Simulation summary

| Crystal | Symmetry | Case | Method | Remark | Result |
|---|---|---|---|---|---|
| Co | Fm-3m | S–vacancy complex, 1 bar S2 atmosphere, ferromagnetic host with equilibrium vacancy content, ignoring any compound formation | PBEsol on rescaled RPBE geometries | not checked against measurements; it has a very soft mode at the vacancy, so its vibrations are rough; beyond the dilute limit, so only a formal value | log10 of the sulfur solubility (atoms per host atom) at 100 °C 5.2; log10 of the sulfur solubility (atoms per host atom) at 400 °C 1.7; log10 of the sulfur solubility (atoms per host atom) at 800 °C 0.2 |
| Ti2N | P4_2/mnm | sulfur in an interstitial position (S(i)), S kicks out one N and occupies its site, H2S and H2 partial pressures of 1 bar each, neglecting compound formation | PBEsol on rescaled r2SCAN geometries | not checked against measurements; the lowest interstitial has a host atom off its site, which may take a high barrier to reach; in the undisturbed crystal it would dissolve less, bind to vacancies more strongly and perhaps move faster; beyond the dilute limit, so only a formal value | log10 of the sulfur solubility (atoms per host atom) at 100 °C -1.7 |